Computed values

[PW91] Ca2TiSiO6 (P4/mmm) (remark: doubtful): directionally averaged hole effective mass (harmonic mean) = 1.118 mₑ
[rev-vdW-DF2] ordered GeSe0.75Te0.25 (Pm), -1% equibiaxial strain in (001) (remark: doubtful: the gap is so narrow that the bands may be inverted): directionally averaged hole effective mass (harmonic mean) = 0.275 mₑ
[DFT (PBE)] TaNbO5 (Cm), -2.25% equibiaxial strain in (001): directionally averaged hole effective mass (harmonic mean) = 1.331 mₑ, strain-induced change in total energy = 9.640 meV per atom, ⟨σ_∥⟩ (tension positive) = -3.574 GPa
[optB88-vdW] zirconia (Pbcn): directionally averaged hole effective mass (harmonic mean) = 2.095 mₑ
[GFN1-xTB (tight binding)] beta-silicon nitride, uniaxial [0001] strain of +1.6%, laterally clamped: directionally averaged hole effective mass (harmonic mean) = 1.686 mₑ, strain-induced change in total energy = 3.323 meV per atom, σ (uniaxial, tension positive) = 5.785 GPa
[r2SCAN+D3(BJ)] NaBiF4 (R-3m) (remark: doubtful): directionally averaged hole effective mass (harmonic mean) = 3.624 mₑ
[GLLB-SC] alpha-quartz germanium dioxide (P3221) (remark: doubtful): directionally averaged hole effective mass (harmonic mean) = 5.075 mₑ
[r2SCAN meta-GGA] barium ditelluride (I4/mcm), +1% equibiaxial strain in (001): directionally averaged hole effective mass (harmonic mean) = 0.422 mₑ, strain-induced change in total energy = 1.464 meV per atom, ⟨σ_∥⟩ (tension positive) = 0.634 GPa